Simulation summary

HSE06 on r²SCAN geometries run on InGaZnO4 in a low-density amorphous state at 5.24 g/cm³, Zn atom (bonded to 3 O at 1.86 to 1.88 Å), melt-quench model no. 5, without defects (remark: such values missed their lab check; a learned potential made the glass) finished: nuclear quadrupole coupling constant C_Q of ⁶⁷Zn = 57.0 MHz